Calculated properties

Compound & System & Method & Remark & Result \\
\hline
monoclinic HfO2 & H hopping between interstitial positions, q=+1 & RPA+ on HSE06's orbitals & this method missed its lab check & migration barrier (within the (1 0 0) plane) 0.57 eV \\
chalcopyrite AgInSe2 & Ag diffusion via vacancies, ion charge: 1, path: the easiest & r2SCAN+rVV10 on a learned potential's paths & - & migration barrier 0.53 eV \\